Simulation summary

LAK run on orthorhombic Sr4SeTe3 in Cmmm (remark: doubtful) finished: effective mass of electrons = 0.38 m₀
r2SCAN run on monoclinic BiGaO3 in Cm finished: effective mass of electrons = 0.38 m₀
EV93 run on monoclinic Cs5F4Cl in C2/m finished: effective mass of electrons = 0.46 m₀
HISS run on rhombohedral Lu6IrO12 in R-3 (remark: doubtful) finished: effective mass of electrons = 2.18 m₀
HSE06 run on trigonal Sc2GaF9 in P-3m1 (remark: doubtful) finished: effective mass of electrons = 3.58 m₀
OFR2 run on monoclinic Pb4Sn2Te5Se in C2/m (remark: doubtful) finished: effective mass of electrons = 0.14 m₀
WC run on triclinic Hf3ZrSe8 in P1 finished: effective mass of electrons = 0.59 m₀
LDA run on hexagonal TiO2 in P6222 finished: effective mass of electrons = 1.13 m₀ [experiment: TiO2 (anatase, I41/amd): electron mass = 1 m_e (single crystal)]
HSE06 run on hexagonal Al3AsSb2 in P63mc finished: effective mass of electrons = 0.14 m₀
optB88-vdW run on orthorhombic LuScS2Br2 in Pmm2, two-dimensional crystal, 2L finished: effective mass of electrons = 1.12 m₀
r2SCAN run on Mg2CdZn5O8 in Pm finished: effective mass of electrons = 0.22 m₀
LDA run on NaAuBr2 in R-3m finished: effective mass of electrons = 0.42 m₀
r2SCAN run on orthorhombic CdMg2HgS3Se in Amm2 finished: effective mass of electrons = 0.19 m₀
HSE06 run on CdHg3Ge2Te8 in C2 finished: effective mass of electrons = 0.12 m₀
PBEsol run on rhombohedral CoTeBr in R3m finished: effective mass of electrons = 0.81 m₀
HISS run on CdSiP2 in I-42d finished: effective mass of electrons = 0.32 m₀